Simulation summary

Formula, Case, Functional, Remark, Result
gaseous HfCp2(OH)2⁻, "doublet, anion of: bis(cyclopentadienyl)dihydroxohafnium", ωB97X-D3(BJ), more diffuse functions might bind the anion more; the ion is at best metastable, Hf partial atomic charge (Hirshfeld) 0.49 e; Hirshfeld (stockholder) charge per cyclopentadienyl fragment -0.40 e; partial charge per OH ligand by Hirshfeld partitioning -0.35 e; Hirshfeld ρs(Hf) 0.48; Hirshfeld spin population on each cyclopentadienyl ligand 0.22; minimum Hirshfeld spin population on an OH ligand 0.03
gaseous HfHF3, name: trifluorohydridohafnium, ωB97X-D3(BJ), -, Hf partial atomic charge (Hirshfeld) 0.96 e; H partial atomic charge (Hirshfeld) -0.17 e; Hirshfeld charge q(F) per atom -0.26 e
gaseous Hf(SH)4⁻, "doublet, anion of: tetrakis(sulfanyl)hafnium", ωB97X-D3(BJ), -, Hf partial atomic charge (Hirshfeld) 0.31 e; stockholder (Hirshfeld) charge on each SH fragment -0.33 e; Hirshfeld ρs(Hf) 0.71; Hirshfeld spin population on each sulfanyl ligand 0.07
gaseous HfCpMe⁻, "doublet, anion of: (cyclopentadienyl)(methyl)hafnium", ωB97X-D3(BJ), -, Hf partial atomic charge (Hirshfeld) -0.01 e; Cp ligand charge (Hirshfeld) -0.55 e; Hirshfeld charge of the methyl ligand -0.44 e; Hirshfeld ρs(Hf) 0.78; Hirshfeld spin density on the cyclopentadienyl ligand 0.21; spin population on the CH₃ ligand from Hirshfeld analysis 0.00
gaseous HfCl4(NCMe)⁺, "doublet, cation of: (acetonitrile)tetrachlorohafnium", ωB97X-D3(BJ), -, Hf partial atomic charge (Hirshfeld) 0.70 e; least positive Hirshfeld partial charge among the chlorine atoms -0.10 e; max. Hirshfeld charge on one Cl atom 0.07 e; Hirshfeld charge on the acetonitrile ligand 0.39 e; Hirshfeld ρs(Hf) 0.01; lowest Hirshfeld spin population on a single Cl atom 0.00
gaseous HfF4(NMe3)⁺, "doublet, in loosely held pieces, cation of: tetrafluoro(trimethylamine)hafnium", ωB97X-D3(BJ), -, Hf partial atomic charge (Hirshfeld) 1.09 e; least positive Hirshfeld partial charge among the fluorine atoms -0.26 e; max. Hirshfeld charge on one F atom -0.25 e; Hirshfeld ρs(Hf) 0.00; Hirshfeld spin population ρ_spin of each F 0.00
gaseous Hf(OMe)4(OH2)⁻, "doublet, anion of: aquatetramethoxohafnium", ωB97X-D3(BJ), more diffuse functions might bind the anion more; the ion is at best metastable, Hf partial atomic charge (Hirshfeld) 0.70 e; minimum q_Hirshfeld among the OMe ligands -0.45 e; most positive Hirshfeld fragment charge of a methoxo (OCH₃) ligand -0.31 e; Hirshfeld charge on the aqua ligand -0.15 e; Hirshfeld ρs(Hf) 0.15; lowest Hirshfeld spin population on any one OMe ligand 0.01
gaseous HfCl⁺, "singlet, cation of: hafnium monochloride", ωB97X-D3(BJ), -, Hf partial atomic charge (Hirshfeld) 0.99 e; Cl partial atomic charge (Hirshfeld) 0.01 e